DFT results

Ge1 S5 Sr2 Zn1 [#61] by r2SCAN+rVV10 => ρ 3.77 g/cm^3, energy above the convex hull of competing phases 10 meV atom⁻¹, cohesive energy Ec 4.27 eV atom⁻¹
Br4 Co1 Cs2(001) surface [#62] by r2SCAN+rVV10 => E_vac − E_VBM 5.2 eV
O6 Pt1 Y2 Zr1 [#12] by r2SCANh => volume per atom 13 Å³ per atom
Nb2 Se5 [#12] by r2SCAN+rVV10 => volume per atom 23 Å³ per atom